First-principles data

Q: What does r2SCAN+rVV10 give for Bi (0001) on Fe2P-type Pd2Si (10−11)?
A: The separation work is 1.10 J m-2, the angle of contact is 0 deg and the interface distance d_int is 1.89 Å.

Q: What does DFT (r2SCAN) give for CoGa/O-terminated diamond (001)?
A: The specific interface energy γ_i is -1.80 J m-2.

Q: What does r2SCAN+rVV10 give for F-43m CuI(100) on I-42d CdSnP2(100), fit 3 (remark: not checked against measurements)?
A: The ΔE_v (CuI relative to CdSnP2) is 0.15 eV and the ΔE_c (CuI relative to CdSnP2) is 0.85 eV.

Q: What does r2SCAN+rVV10 with HSE06 band edges give for the P63/mmc MnTe (0001)/P63/mmc Sc2O2S (0001) interface?
A: The ΔE_v (MnTe relative to Sc2O2S) is 0.36 eV and the ΔE_c (MnTe relative to Sc2O2S) is -1.82 eV.

Task: estimate the HSE06 with spin–orbit coupling result for Si0.5625Ge0.4375/Si on Si0.75Ge0.25(110).
Answer: ΔE_c (Si relative to Si0.5625Ge0.4375) -0.205 eV, ΔE_v (Si0.5625Ge0.4375 relative to Si) 0.347 eV, calculated E_g(Si0.5625Ge0.4375) 0.911 eV and calculated E_g(Si) 1.052 eV

Task: estimate the r2SCAN+rVV10 with HSE06 band edges result for the P63/mmc Al5C3N (0001)/P-4m2 InGaAs2 (112) [zincblende (110)] interface.
Answer: ΔE_v (Al5C3N relative to InGaAs2) -0.28 eV and ΔE_c (Al5C3N relative to InGaAs2) 1.46 eV

Q: What does r2SCAN+rVV10 give for Pm-3m Ni3Ge(110) on F-43m ZnSe(110) (remark: this method failed a lab check: work of separation)?
A: The ideal work of separation (W_sep) is 2.00 J m-2.

Q: What does r2SCAN+rVV10 give for Ag (111) on orthorhombic perovskite-type LaScO3 (001)?
A: The interface distance d_int is 2.26 Å.

Task: estimate the DFT (r2SCAN) result for EuSi2/Ge (110).
Answer: specific interface energy γ_i 0.24 J m-2

Task: estimate the DFT (r2SCAN) result for largely disordered TlW on amorphous HfSiO4 (remark: a learned potential made the glass; this method failed its lab check).
Answer: effective metal work function 4.068 eV

Task: estimate the r2SCAN with HSE06 band edges result for ErH2/InGaAs2 (001) (remark: this method failed its lab check; 4f levels left out).
Answer: Schottky barrier Φ_n -0.38 eV and Schottky barrier Φ_p 0.90 eV

Task: estimate the r2SCAN+rVV10 result for Fm-3m SrS (100) with a P4/nmm Ta2Se (001) overlayer (remark: this method failed a lab check: work of separation).
Answer: ideal work of separation (W_sep) 0.39 J m-2

Task: estimate the DFT (r2SCAN) result for Nb2AlC/O-terminated diamond (001).
Answer: specific interface energy γ_i -4.47 J m-2

Q: What does r2SCAN+rVV10 give for Fd-3m Mg2GeO4 (111) with a P63/mmc Cd (0001) overlayer (remark: this method failed a lab check: work of separation)?
A: The ideal work of separation (W_sep) is 1.21 J m-2.

Q: What does r2SCAN+rVV10 give for Im-3m V(100) on Cmcm CrB(010)?
A: The ideal work of separation (W_sep) is 7.41 J m-2, the d_min (film–substrate) is 2.26 Å and the contact potential difference is -0.17 eV.

Task: estimate the DFT (r2SCAN) result for ScPd/β-Ga2O3 (001).
Answer: specific interface energy γ_i -2.93 J m-2